Y2RhAuC (P4/mmm) by r2SCAN → average interband ε₂ between 800 and 2500 nm 20